Calculated properties

When rhombohedral Zr4C3 [R-3m] is calculated with DFT (r2SCAN), the maximum magnetic moment on an individual atom is 0.07 μ_B and the energetic preference for ferromagnetism over the lowest-lying alternative ordering is -6.7 meV per magnetic atom. When tetragonal Sc2V5Co6Sb7 [I-4m2] is calculated with DFT (PBEsol), the formation enthalpy is -0.4 eV atom⁻¹. When hexagonal Ni7B [P63/mmc] is calculated with DFT (r2SCAN), the ρ is 8.77 g/cm^3, the energy above the convex hull of competing phases is 129 meV atom⁻¹, the crystal binding energy relative to isolated atoms is 4.84 eV atom⁻¹ and the N(EF) is 0.95 per eV per atom. We ran r2SCAN+U on Zn3FeO4 [P4/mmm] and found that its computed VBM–CBM gap is 0.4 eV. We ran DFT (r2SCAN) on tetragonal FePd (iron palladium) [I41/amd] and found that its formation enthalpy is -0.1 eV atom⁻¹. When hexagonal ScInSe3 [P63mc] is calculated with r2SCAN+rVV10, the atomic volume is 27 Å3/atom. We ran r2SCAN+U on triclinic MnFeGa2Rh4O12 [P1] and found that its atomic volume is 10 Å3/atom. We ran G0W0 from HSE06 with spin-orbit coupling on rhombohedral arsenic and found that its E_inv (G0W0, negative for inverted bands) is -2.10 eV, its energy margin of the class assignment at the G0W0 level is 0.47 eV and its lasting inversion energy from one-shot GW is -0.47 eV. We ran DFT (r2SCAN) on orthorhombic ZrCo3Ge3 [Cmmm] and found that its atomic volume is 14 Å3/atom. When tetragonal Co3Ni(111) surface [I4/mmm] is calculated with DFT (r2SCAN), the specific surface energy is 2.6 J/m2. When orthorhombic Ta4NiH5 [Pbcm] is calculated with DFT (r2SCAN), the modulus of rigidity is 55 GPa and the Young's modulus is 150 GPa. When rock-salt yttrium nitride is calculated with DFT (r2SCAN), the modulus of rigidity is 129 GPa and the Young's modulus is 308 GPa.